Crystal & Symmetry & Theory & Density-of-states mass of conduction electrons [m_e] & N$_C$ (300 K) [per cm³] & Energy offset of the second conduction band from the first [eV] & Hole effective mass m$_h$* [m_e] & Hole density-of-states effective mass [m_e] & Effective DOS N$_v$ (T = 300 K) [per cm³] \\
\hline
HO$_8$Se$_2$TlU & P2$_1$/c, monoclinic & r2SCAN meta-GGA & 47 & 8e+21 & 0.00 & 5.5 & 11 & 9e+20 \\
O$_6$PbSr$_2$Zr & P2$_1$/c, monoclinic & r2SCAN meta-GGA & 0.54 & 1e+19 & 0.00 & 2.9 & 8.2 & 5.9e+20 \\